m-hafnium oxide, rhenium-for-hafnium substitution, spin magnetic moments of 0 and 1 μB in charge states +3 and +2, respectively; HSE06 hybrid DFT (remark: such values missed their lab check); photoluminescence linewidth at 0 K for recombination of a conduction-band electron with the defect in charge state +3 0.52 eV
4H-silicon carbide, beryllium-for-carbon substitution, C_k site, net magnetic moment 3 μB when the charge is +1 and 2 μB when it is 0; r2SCAN meta-GGA (remark: one charge is never the lowest (negative U); the same atoms are lower as another defect; the spin is unsure; such values missed their lab check); photoluminescence linewidth at 0 K for recombination of a conduction-band electron with the defect in charge state +1 0.38 eV
wurtzite gallium nitride (No. 186), nitrogen–gallium divacancy, spin magnetic moments of 1 and 2 μB in charge states +3 and +2, respectively; DD-r²SCAN (remark: the spin is unsure; may be a broken-symmetry spin state; such values missed their lab check); photoluminescence linewidth at 0 K for recombination of a conduction-band electron with the defect in charge state +3 0.31 eV
beta-Si3N4 (P63/m), Y on Si's site, net spin 1 μB at charge -2 and 0 μB at charge -3, in a metastable form at charge -2; DD-r²SCAN (remark: one charge is never the lowest (negative U); such values missed their lab check); full width at half maximum of the emission band at 0 K for hole capture at charge -3 0.61 eV
diamond cubic Si (Fd-3m), Bi on Si's site next to a vacancy of Si, net spin 2 μB at charge +1 and 1 μB at charge 0; HISS (remark: the spin is unsure; may be a broken-symmetry spin state; such values missed their lab check); photoluminescence linewidth at 0 K for recombination of a conduction-band electron with the defect in charge state +1 0.11 eV; full width at half maximum of the emission band at 0 K for hole capture at charge 0 0.10 eV
α-quartz silica, iridium at an interstitial site, spin magnetic moments of 1 and 2 μB in charge states +2 and +1, respectively, metastable in charge state +1; HSE06 hybrid DFT (remark: a lower electronic state was found; such values missed their lab check); photoluminescence linewidth at 0 K for recombination of a conduction-band electron with the defect in charge state +2 0.63 eV; full width at half maximum of the emission band at 0 K for hole capture at charge +1 0.53 eV
zinc-blende Si$_{0.5}$Ge$_{0.5}$, iron at an interstitial site, ordered-alloy cell, N↑ − N↓ equivalent to 3 μB with defect charge +1 and 2 μB with defect charge 0; r2SCAN meta-GGA (remark: such values missed their lab check); photoluminescence linewidth at 0 K for recombination of a conduction-band electron with the defect in charge state +1 0.10 eV
m-zirconia, rhodium-for-zirconium substitution, spin magnetic moments of 1 and 0 μB in charge states -4 and -5, respectively, metastable in charge state -4; HISS (remark: one charge is never the lowest (negative U); it has rearranged away from the named sites; a lower electronic state was found; one vibration describes it poorly; the host also self-traps holes; such values missed their lab check); full width at half maximum of the emission band at 0 K for hole capture at charge -5 0.40 eV
beta-Ga2O3 (C2/m), Te on O's site, on the O site with 3 Ga neighbours at a mean 1.91 Å, net spin 1 μB at charge +3 and 0 μB at charge +2; HISS (remark: one charge is never the lowest (negative U); such values missed their lab check); photoluminescence linewidth at 0 K for recombination of a conduction-band electron with the defect in charge state +3 0.50 eV